Q: What does DFT (r2SCAN) give for CdHg2Te3 (space group Cc)?
A: The ΔE_f is -0.32 eV per atom.

Q: What does DFT-LDA give for the (1 0 0) surface plane of LiO3 (space group Imm2) (5.4 Å film)?
A: The E_vac − E_VBM is 6.00 eV.

Task: estimate the r²SCAN+rVV10 result for Co3Ru3Ge2Si (space group P-62m) (remark: doubtful: the cell and its end members may not have kept one structure).
Answer: enthalpy of mixing ΔH_mix from the P-62m end members Ru6Ge2Si and Co6Ge2Si -44.24 meV atom⁻¹

Task: estimate the DFT (PBEsol) result for the point defect Sc_In^0 (site 3 of 3) in ordered Sc0.125In0.75Ga0.125N (space group C2/m) (32-atom cell, from the pure elements).
Answer: defect formation energy -4.26 eV

Task: estimate the DFT (PBEsol) result for the (1 1 0) surface plane of Co2Pt3 (space group I4/mmm) (5.7 Å film).
Answer: mean density of states in a window of roughly ±0.2 eV centred on E_F 1.504 states/eV per atom, spin polarisation near the Fermi level -47.92 % and maximum site-projected spin moment 2.080 μ_B

Q: What does DFT-LDA give for the point defect H_i^0 in In6ReO12 (space group R-3) (38-atom cell)?
A: The total magnetic moment per cell is 2.969 μ_B and the maximum site-projected spin moment is 1.233 μ_B.

Q: What does DFT-LDA give for the (1 1 0) surface plane of ThNiSi (space group I41md) (7.1 Å film)?
A: The work function Φ is 3.82 eV.

Task: estimate the DFT (PBEsol) result for SrPdSb (space group P-6m2).
Answer: lowest Γ-point phonon frequency excluding acoustic modes (imaginary reported as negative) 89.15 1/cm

Task: estimate the DFT-LDA result for the point defect B_i^0 in ordered Hf0.5Zr2Ti0.5Si2 (space group P4/m) (30-atom cell, from the pure elements) (remark: doubtful: it includes the strain energy of another functional's geometry).
Answer: defect formation energy -1.11 eV

Q: What does r²SCAN+rVV10 give for Pd7Al3 (space group P-1)?
A: The mean density of states in a window of roughly ±0.4 eV centred on E_F is 0.298 states/eV per atom.

Task: estimate the DFT (PBEsol) result for the point defect La_Rh^0 in La2Rh3Zn (space group R-3m) (24-atom cell).
Answer: mean density of states in a window of roughly ±0.4 eV centred on E_F 0.586 states/eV per atom

Task: estimate the PBEsol+SOC result for NpPd2Si2 (space group I4/mmm) (remark: not the ground state).
Answer: mean density of states in a window of roughly ±0.2 eV centred on E_F 1.552 states/eV per atom, maximum site-projected spin moment 3.089 μ_B and maximum on-site orbital magnetic moment (absolute value) 3.130 μ_B

Task: estimate the PBEsol+DMFT result for Cr substituting for Cu in CuAlTe2 (space group I-42d) (1 in 8).
Answer: maximum dynamically screened moment of a d shell in the paramagnetic state 4.719 μ_B and largest instantaneous d-shell magnetic moment 4.750 μ_B

Task: estimate the GW (G₀W₀@r²SCAN) result for the (110) surface of AgBO2 (space group I-42d) (4.9 Å film).
Answer: calculated E_gap 4.15 eV

Task: estimate the N12 result for the (0 0 1) surface plane of Ti2NiP (space group P21/m) (12.9 Å film).
Answer: work function Φ 2.62 eV

Q: What does r²SCAN+rVV10 give for the (1 0 0) surface plane of Sr2CuCrO3S (space group P4/nmm) (5.8 Å film) (remark: doubtful: it includes the strain energy of another functional's geometry)?
A: The γ_surf is 1.20 J m-2.

Task: estimate the PET-OMAD-S (machine-learned potential) result for the (1 0 0) surface plane of SrMg2Ir2 (space group I4/mmm) (13.1 Å film).
Answer: γ_surf 1.17 J m-2

Task: estimate the BEEF-vdW result for the (10-10) surface of Na3Ba3AsSb2 (space group P-62m) (21.6 Å film).
Answer: E_vac − E_VBM 3.09 eV

Q: What does hybrid DFT (HSE06) give for the point defect Sn_i^0 in Pb2CdSn3S6 (space group P-1) (36-atom cell)?
A: The calculated largest eigenvalue gap in the neighborhood of the Fermi level is 0.337 eV and the calculated energy gap between occupied and unoccupied states is 0.337 eV.

Task: estimate the hybrid DFT (HSE06) result for the point defect v_O^0 (site 3 of 3) in NaSrTa2O6 (space group Cmmm) (30-atom cell) (remark: doubtful: a label or description may not fit the structure that was computed).
Answer: mean density of states in a window of roughly ±0.4 eV centred on E_F 0.186 states/eV per atom

Task: estimate the hybrid DFT (HSE06) result for the (1 0 0) surface plane of BaNb2O6 (space group Pbam) (9.1 Å film).
Answer: EA 3.04 eV

Q: What does DFT (r2SCAN) give for cubic BaZrO3 (space group Pm-3m)?
A: The a-axis lattice constant is 4.205 Å, the theoretical density is 6.176 g/cm^3, the avg. NN distance r_NN is 2.277 Å and the average distance from Zr to its 6 nearest neighbors is 2.103 Å.
Experimentally, it has a = 4.2 Å (cubic perovskite) and a density of 6.26 g/cm³ (cubic, theoretical density).

Q: What does hybrid DFT (HSE06) give for In substituting for Mg in SrCa3Mg (space group Pm-3m) (1 in 6)?
A: The substitution energy is -1.11 eV.

Q: What does HSE06+D3(BJ) give for a neutral Se vacancy (site 3 of 7) in Hf2Ta2Se7Te (space group Pm) (24-atom cell, from the pure elements) (remark: doubtful: it includes the strain energy of another functional's geometry)?
A: The defect formation energy is 2.42 eV.